Within r²SCAN, CdLiCsF6 (P312) is found to have a formation energy per atom of -2.1 eV atom⁻¹.